First-principles data

We ran LDA on SnGe (P63mc, hexagonal) and found that its total energy with respect to the P2/c structure is -66.18 meV/atom.
We ran PET-OMAD-S (machine-learned potential) on SiSn (P63mc, hexagonal) and found that its total energy with respect to the P2/c structure is -65.23 meV/atom.